Relaxed structures from a DFT study of Mg at the coincidence interface of Cu(001) with TiN(001)

They can include metastable forms and reference structures, such as a clean host or a free molecule. Learned potentials proposed many of the starting structures, and made any amorphous part.

A periodic cell (Cu104MgN36Ti36), relaxed in r2SCAN with the first 31 atoms held:
177
Lattice="-7.5849 5.0566 0 -5.0566 -7.5849 0 3.7924 -2.5283 23.6599" pbc="T T T"
Ti -2.956 -7.203 19.231
Ti -5.434 -5.484 19.231
N -3.381 -5.057 19.236
Ti -1.305 -4.626 19.229
Ti -8.009 -3.838 19.235
Ti -3.754 -2.96 19.229
N -1.678 -2.529 19.236
Ti 0.374 -2.102 19.231
N 2.525 -1.682 19.234
Ti -2.104 -0.383 19.231
N -0.001 -0.001 19.191
Ti -4.635 1.309 19.235
N -2.529 1.681 19.234
N -0.866 -6.723 19.313
N 0.861 -4.191 19.315
N -5.921 -3.395 19.315
Ti -6.322 -1.265 19.269
N -4.193 -0.863 19.313
Cu -1.182 -6.408 21.412
Cu 1.172 -3.877 21.412
Cu -6.232 -3.709 21.412
Cu -3.877 -1.178 21.412
Cu -6.346 -6.317 21.674
Cu -3.788 -6.297 21.678
Cu -1.272 -1.289 21.678
Cu 1.286 -1.269 21.674
Cu -1.25 -8.886 21.751
Cu -3.756 -3.778 21.751
Cu -1.303 -3.808 21.751
Cu -3.809 1.3 21.751
Cu -6.322 -1.265 21.855
Cu -5.057 -6.33 1.538
Cu -10.108 -3.8 1.532
Cu -7.584 -3.79 1.529
Cu -2.52 -3.797 1.548
Cu -7.578 -1.28 1.546
Cu -5.051 -1.255 1.547
Cu -5.043 1.259 1.531
Cu -2.519 1.267 1.531
Cu -7.565 3.795 1.535
Cu -5.042 -3.806 1.553
Cu -10.093 -1.261 1.554
Cu -2.532 -1.275 1.555
Cu -7.584 1.271 1.556
Cu -8.837 -5.057 3.318
Cu -6.316 -5.061 3.312
Cu -3.779 -5.07 3.336
Cu -11.357 -2.529 3.328
Cu -8.847 -2.545 3.338
Cu -6.314 -2.538 3.324
Cu -3.782 -2.534 3.335
Cu -1.25 -2.526 3.332
Cu -8.836 -0.009 3.339
Cu -6.31 0 3.323
Cu -3.772 0.008 3.329
Cu -1.252 -0.008 3.32
Cu -6.3 2.53 3.318
Cu -5.056 -6.324 5.097
Cu -10.097 -3.821 5.14
Cu -7.574 -3.822 5.114
Cu -5.062 -3.814 5.097
Cu -2.51 -3.797 5.106
Cu -10.108 -1.286 5.138
Cu -7.571 -1.278 5.1
Cu -5.043 -1.268 5.086
Cu -2.497 -1.257 5.115
Cu 0.036 -1.264 5.099
Cu -7.551 1.275 5.097
Cu -5.036 1.282 5.1
Cu -2.503 1.282 5.11
Cu -3.787 -2.553 6.847
Cu -3.785 0.022 6.825
Cu -3.808 -7.648 6.911
Cu -3.84 -5.08 6.877
Cu -8.817 -2.584 6.881
Cu -6.295 -2.556 6.861
Cu -1.18 -2.492 6.879
Cu -8.805 0.027 6.851
Cu -6.295 0.009 6.861
Cu -1.226 0.069 6.89
Cu -6.326 -5.061 6.985
Cu -6.274 2.503 6.972
Cu -3.75 2.492 6.993
Cu -2.516 -6.374 8.48
Cu -2.488 -3.776 8.513
Cu -2.524 -1.133 8.471
Cu -5.045 -1.408 8.618
Cu -7.546 -1.167 8.586
Cu -7.5 -3.68 8.7
Cu -4.994 1.046 8.686
Cu -5.072 -6.341 8.782
Cu -4.987 -3.864 8.816
Cu -0.017 -1.226 8.772
Cu -7.558 1.345 8.835
Mg -10.044 -4.029 9.185
Cu -2.606 1.516 9.238
Cu -3.328 -5.115 10.264
Cu -1.72 -2.404 10.265
Cu -6.321 -2.489 10.436
Cu -8.837 -1.936 10.389
Cu -3.729 -0.532 10.393
Cu -6.299 -0.064 10.429
Cu -1.262 -0.067 10.575
Cu -3.777 -7.413 10.673
Cu -5.672 -5.221 10.961
Cu -1.056 -4.595 11.002
Cu -3.984 -2.931 11.008
Cu 0.593 -2.298 10.997
Cu -8.005 -4.134 11.068
Cu -4.627 1.594 11.07
N -2.98 -7.167 12.96
N -5.498 -5.466 12.989
Ti -3.375 -5.098 12.954
N -1.262 -4.64 12.989
Ti -10.131 -4.135 12.991
N -8.02 -3.791 13.022
Ti -5.919 -3.343 13.025
N -3.808 -2.944 12.994
Ti -1.704 -2.487 12.959
N 0.419 -2.117 12.999
Ti -8.378 -1.677 12.974
N -6.326 -1.263 13.026
Ti -4.27 -0.847 12.987
N -2.101 -0.416 12.979
Ti -0.023 -0.004 13.004
Ti -6.731 0.819 13.022
N -4.633 1.26 13.024
Ti -2.521 1.612 13.002
N -3.376 -5.058 15.017
N -1.694 -2.529 15.021
N -8.433 -1.682 15.049
N -0.008 0 15.032
N -2.532 1.683 15.036
N -5.065 3.375 15.034
Ti -2.947 -7.154 15.079
Ti -5.482 -5.47 15.069
Ti -1.279 -4.632 15.066
Ti -8.019 -3.798 15.072
N -5.906 -3.372 15.064
Ti -3.791 -2.956 15.07
Ti 0.414 -2.114 15.067
Ti -6.327 -1.264 15.121
N -4.222 -0.846 15.054
Ti -2.125 -0.432 15.089
N -6.748 0.843 15.063
Ti -4.637 1.276 15.073
Ti -2.536 -9.262 17.161
N -2.951 -7.165 17.19
Ti -0.84 -6.74 17.19
N -5.477 -5.476 17.186
Ti -3.368 -5.067 17.159
N -1.266 -4.634 17.189
Ti 0.839 -4.222 17.187
N -8.007 -3.791 17.198
Ti -5.903 -3.364 17.187
N -3.797 -2.951 17.19
Ti -1.696 -2.52 17.161
N 0.414 -2.109 17.186
N -6.325 -1.265 17.238
Ti -4.223 -0.846 17.19
N -2.114 -0.421 17.195
Ti -0.004 -0.001 17.157
N -4.642 1.264 17.199
Ti -2.528 1.676 17.16
Cu -2.51 -7.562 23.39
Cu 0.007 -7.613 23.427
Cu -2.502 -5.088 23.432
Cu -0.023 -5.061 23.428
Cu -7.547 -5.035 23.427
Cu -5.077 -5.043 23.391
Cu 2.496 -2.554 23.428
Cu -5.027 -2.526 23.427
Cu -2.548 -2.501 23.434
Cu 0.026 -2.545 23.391
Cu -5.056 0.022 23.428
Cu -2.542 -0.027 23.39
Cu 0.002 -0.001 23.414

A periodic cell (Cu104MgN36Ti36), relaxed in r2SCAN with the first 31 atoms held:
177
Lattice="-7.5849 5.0566 0 -5.0566 -7.5849 0 3.7924 -2.5283 23.6599" pbc="T T T"
Ti -2.956 -7.203 19.231
Ti -5.434 -5.484 19.231
N -3.381 -5.057 19.236
Ti -1.305 -4.626 19.229
Ti -8.009 -3.838 19.235
Ti -3.754 -2.96 19.229
N -1.678 -2.529 19.236
Ti 0.374 -2.102 19.231
N 2.525 -1.682 19.234
Ti -2.104 -0.383 19.231
N -0.001 -0.001 19.191
Ti -4.635 1.309 19.235
N -2.529 1.681 19.234
N -0.866 -6.723 19.313
N 0.861 -4.191 19.315
N -5.921 -3.395 19.315
Ti -6.322 -1.265 19.269
N -4.193 -0.863 19.313
Cu -1.182 -6.408 21.412
Cu 1.172 -3.877 21.412
Cu -6.232 -3.709 21.412
Cu -3.877 -1.178 21.412
Cu -6.346 -6.317 21.674
Cu -3.788 -6.297 21.678
Cu -1.272 -1.289 21.678
Cu 1.286 -1.269 21.674
Cu -1.25 -8.886 21.751
Cu -3.756 -3.778 21.751
Cu -1.303 -3.808 21.751
Cu -3.809 1.3 21.751
Cu -6.322 -1.265 21.855
Cu -5.081 -6.321 1.535
Cu -10.13 -3.792 1.527
Cu -7.605 -3.783 1.527
Cu -2.542 -3.787 1.548
Cu -7.599 -1.271 1.542
Cu -5.071 -1.246 1.541
Cu -5.067 1.266 1.527
Cu -2.541 1.275 1.526
Cu -7.59 3.802 1.536
Cu -5.063 -3.797 1.552
Cu -10.115 -1.251 1.553
Cu -2.555 -1.267 1.553
Cu -7.607 1.279 1.553
Cu -3.813 -5.055 3.332
Cu -6.351 -5.048 3.309
Cu -11.391 -2.52 3.317
Cu -8.876 -2.533 3.328
Cu -6.342 -2.521 3.319
Cu -3.817 -2.515 3.336
Cu -1.284 -2.513 3.336
Cu -8.864 0.005 3.338
Cu -6.339 0.011 3.32
Cu -3.807 0.022 3.327
Cu -1.291 0.006 3.318
Cu -6.333 2.537 3.312
Cu -3.815 2.537 3.31
Cu -5.101 -6.309 5.083
Cu -10.136 -3.809 5.119
Cu -7.618 -3.802 5.104
Cu -5.112 -3.79 5.092
Cu -2.559 -3.783 5.1
Cu -10.149 -1.277 5.116
Cu -7.605 -1.27 5.097
Cu -5.087 -1.237 5.097
Cu -2.55 -1.229 5.118
Cu -0.003 -1.249 5.092
Cu -7.582 1.283 5.097
Cu -5.079 1.297 5.107
Cu -2.56 1.306 5.111
Cu -3.855 -2.521 6.831
Cu -1.235 -2.492 6.839
Cu -8.86 0.008 6.82
Cu -3.839 -7.624 6.885
Cu -3.905 -5.068 6.853
Cu -8.87 -2.573 6.873
Cu -6.357 -2.538 6.879
Cu -6.344 0.031 6.885
Cu -3.837 0.079 6.872
Cu -1.279 0.094 6.863
Cu -6.394 -5.032 6.969
Cu -6.314 2.537 6.975
Cu -3.815 2.537 6.996
Cu -2.576 -3.782 8.449
Cu -2.545 -1.153 8.442
Cu -2.569 -6.367 8.466
Cu -5.097 -1.331 8.595
Cu -7.616 -1.183 8.615
Cu -5.15 -6.295 8.731
Cu -7.611 -3.699 8.709
Cu -0.043 -1.213 8.674
Cu -5.082 1.225 8.73
Cu -7.683 1.284 8.727
Cu -5.063 -3.82 8.812
Cu -10.085 -3.873 8.987
Cu -2.631 1.462 9.176
Cu -1.788 -2.468 10.227
Cu -3.354 -5.084 10.254
Cu -6.384 -2.469 10.423
Cu -8.953 -2.038 10.379
Cu -3.743 -0.579 10.37
Cu -6.3 -0.038 10.4
Cu -3.843 -7.411 10.475
Cu -1.291 -0.113 10.557
Mg 0.688 -2.372 10.837
Cu -5.688 -5.255 10.953
Cu -1.065 -4.667 10.991
Cu -8.026 -4.17 11.048
Cu -4.054 -2.936 11.018
Cu -4.529 1.541 11.087
Ti -5.039 -7.58 12.985
N -2.946 -7.171 12.991
N -5.481 -5.479 12.981
Ti -3.353 -5.108 12.954
N -1.246 -4.654 12.982
Ti -10.094 -4.134 13.037
N -8.008 -3.801 13.015
Ti -5.92 -3.348 13.025
N -3.792 -2.95 12.991
Ti -1.696 -2.488 12.951
N 0.452 -2.13 12.965
Ti -8.379 -1.689 12.987
N -6.313 -1.274 13.028
Ti -4.246 -0.855 12.988
N -2.083 -0.423 12.981
Ti -6.713 0.775 13.05
N -4.611 1.25 13.029
Ti -2.495 1.601 13.015
N -3.364 -5.06 15.019
N -10.106 -4.217 15.048
N -1.68 -2.536 15.017
Ti 0.422 -2.114 15.048
N 0.008 -0.007 15.025
N -2.517 1.677 15.043
Ti -2.937 -7.154 15.091
Ti -5.464 -5.479 15.069
Ti -1.269 -4.635 15.066
Ti -7.999 -3.802 15.082
N -5.892 -3.379 15.064
Ti -3.781 -2.958 15.066
N -8.42 -1.688 15.057
Ti -6.315 -1.274 15.126
N -4.208 -0.854 15.055
Ti -2.104 -0.44 15.086
N -6.736 0.835 15.073
Ti -4.622 1.261 15.078
Ti -2.532 -9.265 17.157
N -2.944 -7.166 17.196
Ti -0.833 -6.742 17.192
N -5.471 -5.479 17.186
Ti -3.363 -5.068 17.161
N -1.262 -4.636 17.189
Ti 0.843 -4.222 17.182
N -8.001 -3.795 17.202
Ti -5.897 -3.367 17.186
N -3.79 -2.954 17.19
Ti -1.687 -2.522 17.158
N 0.42 -2.112 17.189
N -6.318 -1.267 17.24
Ti -4.217 -0.85 17.193
N -2.107 -0.424 17.194
Ti 0.002 -0.006 17.155
N -4.635 1.26 17.201
Ti -2.519 1.673 17.16
Cu -2.519 -7.558 23.389
Cu -0.004 -7.607 23.427
Cu -2.514 -5.084 23.432
Cu -0.033 -5.059 23.426
Cu -7.558 -5.031 23.427
Cu -5.088 -5.039 23.389
Cu 2.485 -2.55 23.426
Cu -5.039 -2.523 23.427
Cu -2.56 -2.495 23.43
Cu 0.016 -2.541 23.39
Cu -5.069 0.028 23.427
Cu -2.553 -0.023 23.39
Cu -0.008 0.003 23.413

A periodic cell (Cu104MgN36Ti36), relaxed in r2SCAN with the first 31 atoms held:
177
Lattice="-7.5849 5.0566 0 -5.0566 -7.5849 0 3.7924 -2.5283 23.6599" pbc="T T T"
Ti -2.956 -7.203 19.231
Ti -5.434 -5.484 19.231
N -3.381 -5.057 19.236
Ti -1.305 -4.626 19.229
Ti -8.009 -3.838 19.235
Ti -3.754 -2.96 19.229
N -1.678 -2.529 19.236
Ti 0.374 -2.102 19.231
N 2.525 -1.682 19.234
Ti -2.104 -0.383 19.231
N -0.001 -0.001 19.191
Ti -4.635 1.309 19.235
N -2.529 1.681 19.234
N -0.866 -6.723 19.313
N 0.861 -4.191 19.315
N -5.921 -3.395 19.315
Ti -6.322 -1.265 19.269
N -4.193 -0.863 19.313
Cu -1.182 -6.408 21.412
Cu 1.172 -3.877 21.412
Cu -6.232 -3.709 21.412
Cu -3.877 -1.178 21.412
Cu -6.346 -6.317 21.674
Cu -3.788 -6.297 21.678
Cu -1.272 -1.289 21.678
Cu 1.286 -1.269 21.674
Cu -1.25 -8.886 21.751
Cu -3.756 -3.778 21.751
Cu -1.303 -3.808 21.751
Cu -3.809 1.3 21.751
Cu -6.322 -1.265 21.855
Cu -5.101 -6.334 1.533
Cu -10.15 -3.806 1.528
Cu -7.624 -3.795 1.529
Cu -2.563 -3.799 1.549
Cu -7.617 -1.282 1.546
Cu -5.091 -1.259 1.547
Cu -5.086 1.252 1.529
Cu -2.56 1.261 1.528
Cu -7.61 3.791 1.536
Cu -5.083 -3.809 1.555
Cu -10.135 -1.264 1.554
Cu -2.576 -1.28 1.552
Cu -7.626 1.268 1.553
Cu -6.378 -5.073 3.31
Cu -3.845 -5.078 3.333
Cu -8.909 -2.551 3.326
Cu -11.425 -2.536 3.32
Cu -6.369 -2.541 3.326
Cu -3.844 -2.535 3.341
Cu -1.314 -2.528 3.333
Cu -8.896 -0.01 3.335
Cu -6.367 -0.005 3.328
Cu -3.832 0.002 3.334
Cu -1.32 -0.014 3.32
Cu -6.362 2.522 3.313
Cu -3.843 2.514 3.311
Cu -5.148 -6.345 5.101
Cu -10.18 -3.826 5.116
Cu -7.662 -3.838 5.091
Cu -5.143 -3.831 5.093
Cu -2.59 -3.807 5.101
Cu -10.194 -1.297 5.12
Cu -7.654 -1.286 5.087
Cu -5.118 -1.263 5.105
Cu -2.578 -1.257 5.13
Cu -0.049 -1.272 5.1
Cu -7.629 1.275 5.094
Cu -5.108 1.279 5.109
Cu -2.586 1.274 5.126
Cu -6.427 -2.587 6.829
Cu -3.887 -2.577 6.828
Cu -8.912 -0.009 6.834
Cu -6.416 0.021 6.847
Cu -3.903 -7.664 6.894
Cu -3.942 -5.113 6.868
Cu -8.917 -2.593 6.859
Cu -1.273 -2.513 6.875
Cu -3.864 0.046 6.873
Cu -1.329 0.047 6.936
Cu -6.433 -5.067 6.987
Cu -6.349 2.523 6.968
Cu -3.864 2.532 6.996
Cu -2.618 -6.461 8.472
Cu -2.618 -3.839 8.477
Cu -5.218 -1.372 8.47
Cu -2.635 -1.228 8.501
Cu -7.683 -1.173 8.622
Cu -7.645 -3.666 8.71
Cu -5.141 1.151 8.679
Cu -5.19 -6.333 8.772
Cu -5.096 -3.849 8.823
Cu -0.048 -1.266 8.761
Cu -7.68 1.302 8.752
Cu -2.723 1.482 9.071
Cu -10.089 -4.034 9.177
Cu -1.703 -2.568 10.21
Cu -3.379 -5.192 10.262
Cu -4.06 -0.638 10.305
Cu -6.342 -2.421 10.428
Cu -8.983 -2.068 10.396
Cu -6.402 0.023 10.395
Cu -3.896 -7.527 10.498
Mg -1.609 -0.128 10.764
Cu 0.634 -2.38 10.934
Cu -5.673 -5.21 10.977
Cu -1.113 -4.728 11.014
Cu -7.982 -4.165 11.042
Cu -3.974 -2.981 11.004
Cu -4.57 1.588 11.034
N -2.039 -0.396 12.922
Ti -4.973 -7.571 13.045
N -2.928 -7.168 12.999
N -5.462 -5.465 12.992
Ti -3.345 -5.089 12.959
N -1.234 -4.639 12.994
Ti -10.101 -4.151 12.999
N -7.988 -3.798 13.016
Ti -5.893 -3.336 13.027
N -3.775 -2.942 12.991
Ti -1.659 -2.521 12.955
N 0.461 -2.12 12.974
Ti -8.369 -1.693 12.994
N -6.299 -1.268 13.026
Ti -4.244 -0.846 12.952
Ti -6.7 0.813 13.011
N -4.602 1.268 13.012
Ti -2.509 1.668 13.047
N -5.034 -7.585 15.042
N -3.35 -5.053 15.024
N -10.097 -4.213 15.037
N -1.667 -2.527 15.014
N -4.194 -0.843 15.04
Ti -2.915 -7.152 15.098
N -7.565 -5.897 15.051
Ti -5.451 -5.464 15.076
Ti -1.256 -4.633 15.07
Ti -7.996 -3.791 15.086
N -5.882 -3.367 15.066
Ti -3.767 -2.942 15.067
Ti 0.438 -2.119 15.068
N -8.406 -1.682 15.058
Ti -6.299 -1.26 15.118
Ti -2.096 -0.432 15.051
N -6.725 0.841 15.059
Ti -4.619 1.262 15.077
Ti -2.527 -9.266 17.162
Ti -5.05 -7.587 17.152
N -2.939 -7.163 17.199
Ti -0.829 -6.738 17.19
N -5.466 -5.474 17.189
Ti -3.357 -5.062 17.164
N -1.255 -4.632 17.19
Ti 0.851 -4.22 17.187
N -7.996 -3.791 17.203
Ti -5.89 -3.362 17.187
N -3.785 -2.948 17.188
Ti -1.684 -2.518 17.156
N 0.424 -2.11 17.186
N -6.312 -1.263 17.237
Ti -4.209 -0.845 17.191
N -2.102 -0.421 17.186
N -4.631 1.263 17.198
Ti -2.518 1.676 17.156
Cu -2.529 -7.564 23.39
Cu -0.014 -7.612 23.427
Cu -2.524 -5.088 23.434
Cu -0.046 -5.067 23.426
Cu -7.568 -5.038 23.429
Cu -5.097 -5.045 23.389
Cu 2.474 -2.558 23.424
Cu -5.05 -2.531 23.429
Cu -2.569 -2.501 23.431
Cu 0.006 -2.547 23.392
Cu -5.078 0.023 23.428
Cu -2.563 -0.03 23.389
Cu -0.018 -0.004 23.414

A periodic cell (Cu104MgN36Ti36), relaxed in r2SCAN with the first 31 atoms held:
177
Lattice="-7.5849 5.0566 0 -5.0566 -7.5849 0 3.7924 -2.5283 23.6599" pbc="T T T"
Ti -2.956 -7.203 19.231
Ti -5.434 -5.484 19.231
N -3.381 -5.057 19.236
Ti -1.305 -4.626 19.229
Ti -8.009 -3.838 19.235
Ti -3.754 -2.96 19.229
N -1.678 -2.529 19.236
Ti 0.374 -2.102 19.231
N 2.525 -1.682 19.234
Ti -2.104 -0.383 19.231
N -0.001 -0.001 19.191
Ti -4.635 1.309 19.235
N -2.529 1.681 19.234
N -0.866 -6.723 19.313
N 0.861 -4.191 19.315
N -5.921 -3.395 19.315
Ti -6.322 -1.265 19.269
N -4.193 -0.863 19.313
Cu -1.182 -6.408 21.412
Cu 1.172 -3.877 21.412
Cu -6.232 -3.709 21.412
Cu -3.877 -1.178 21.412
Cu -6.346 -6.317 21.674
Cu -3.788 -6.297 21.678
Cu -1.272 -1.289 21.678
Cu 1.286 -1.269 21.674
Cu -1.25 -8.886 21.751
Cu -3.756 -3.778 21.751
Cu -1.303 -3.808 21.751
Cu -3.809 1.3 21.751
Cu -6.322 -1.265 21.855
Cu -5.07 -6.336 1.541
Cu -10.119 -3.806 1.535
Cu -7.593 -3.797 1.534
Cu -7.586 -1.285 1.548
Cu -5.061 -1.263 1.547
Cu -5.055 1.25 1.533
Cu -2.53 1.259 1.533
Cu -7.58 3.788 1.542
Cu -5.052 -3.811 1.556
Cu -2.532 -3.802 1.551
Cu -10.105 -1.265 1.56
Cu -2.544 -1.281 1.556
Cu -7.595 1.264 1.556
Cu -6.331 -5.071 3.318
Cu -3.798 -5.074 3.341
Cu -8.858 -2.551 3.336
Cu -11.379 -2.538 3.328
Cu -6.321 -2.543 3.331
Cu -3.799 -2.539 3.344
Cu -1.271 -2.535 3.339
Cu -8.847 -0.012 3.343
Cu -6.321 -0.012 3.331
Cu -3.791 -0.007 3.336
Cu -1.277 -0.018 3.329
Cu -6.32 2.514 3.318
Cu -3.796 2.512 3.317
Cu -5.084 -6.336 5.1
Cu -10.12 -3.839 5.113
Cu -7.591 -3.833 5.105
Cu -5.08 -3.819 5.115
Cu -2.533 -3.806 5.118
Cu -10.127 -1.29 5.122
Cu -7.581 -1.286 5.103
Cu -5.055 -1.273 5.118
Cu -2.528 -1.271 5.143
Cu 0.004 -1.286 5.099
Cu -7.568 1.261 5.109
Cu -5.056 1.263 5.114
Cu -2.54 1.264 5.12
Cu -8.844 -2.596 6.839
Cu -3.827 -7.668 6.862
Cu -3.858 -5.106 6.883
Cu -6.331 -2.559 6.886
Cu -3.811 -2.576 6.887
Cu -1.2 -2.528 6.896
Cu -8.835 -0.003 6.853
Cu -6.319 0.003 6.889
Cu -3.801 0.031 6.888
Cu -1.254 0.037 6.899
Cu -6.381 -5.083 6.956
Cu -6.281 2.505 6.974
Cu -3.807 2.51 6.996
Cu -2.543 -6.481 8.449
Cu -2.523 -1.203 8.5
Cu -2.515 -3.843 8.562
Cu -5.072 -1.373 8.637
Cu -7.602 -1.181 8.621
Cu -5.097 -6.368 8.743
Cu -5.105 -3.905 8.747
Cu -7.639 -3.691 8.679
Cu 0.073 -1.258 8.729
Cu -5.045 1.151 8.713
Cu -7.571 1.291 8.798
Cu -2.571 1.494 9.106
Cu -10.039 -4.035 9.181
Cu -3.379 -5.272 10.248
Cu -1.527 -2.417 10.215
Cu -3.717 -0.366 10.34
Cu -6.421 -2.502 10.39
Cu -8.949 -2.025 10.396
Cu -6.292 -0.068 10.447
Cu -3.82 -7.572 10.546
Cu -1.276 -0.068 10.54
Mg -3.908 -2.891 10.836
Cu -5.705 -5.227 10.946
Cu -1.114 -4.654 10.979
Cu -8.031 -4.166 11.046
Cu 0.709 -2.381 10.957
Cu -4.64 1.659 11.07
Ti -5.062 -7.579 12.99
N -2.958 -7.164 12.983
N -5.489 -5.465 12.974
Ti -3.358 -5.113 12.962
N -1.248 -4.64 12.983
Ti -10.123 -4.126 13.01
N -8.013 -3.788 13.014
Ti -5.933 -3.341 13.035
N -3.802 -2.936 12.957
Ti -1.666 -2.477 12.968
N 0.433 -2.113 12.982
Ti -8.374 -1.673 12.984
N -6.318 -1.256 13.017
Ti -4.259 -0.818 13.01
N -2.089 -0.411 12.982
Ti -6.734 0.817 13.026
N -4.622 1.266 13.024
Ti -2.51 1.612 13.006
N -5.056 -7.581 15.026
N -7.581 -5.899 15.038
N -3.369 -5.053 15.019
N -10.116 -4.206 15.04
Ti -3.785 -2.95 15.045
N -1.685 -2.527 15.019
Ti -2.94 -7.15 15.088
Ti -5.471 -5.469 15.065
Ti -1.274 -4.63 15.068
Ti -8.013 -3.795 15.076
N -5.9 -3.369 15.064
Ti 0.423 -2.107 15.069
N -8.425 -1.679 15.054
Ti -6.32 -1.261 15.12
N -4.216 -0.841 15.057
Ti -2.114 -0.429 15.088
N -6.742 0.847 15.065
Ti -4.632 1.278 15.077
Ti -2.533 -9.261 17.16
N -2.948 -7.162 17.195
Ti -0.837 -6.739 17.19
N -5.475 -5.475 17.185
Ti -3.366 -5.06 17.155
N -1.263 -4.633 17.189
Ti 0.841 -4.219 17.186
N -8.004 -3.79 17.2
Ti -5.899 -3.363 17.18
N -3.794 -2.95 17.192
Ti -1.694 -2.52 17.154
N 0.416 -2.108 17.187
N -6.322 -1.262 17.238
Ti -4.219 -0.847 17.183
N -2.109 -0.419 17.194
Ti -0.001 0 17.157
N -4.639 1.265 17.2
Ti -2.524 1.679 17.16
Cu -2.515 -7.565 23.393
Cu 0.001 -7.616 23.43
Cu -2.508 -5.092 23.433
Cu -0.029 -5.066 23.429
Cu -7.553 -5.039 23.431
Cu -5.082 -5.046 23.393
Cu 2.491 -2.557 23.428
Cu -5.035 -2.53 23.43
Cu -2.553 -2.504 23.434
Cu 0.021 -2.548 23.392
Cu -5.062 0.019 23.43
Cu -2.547 -0.03 23.392
Cu -0.003 -0.004 23.417
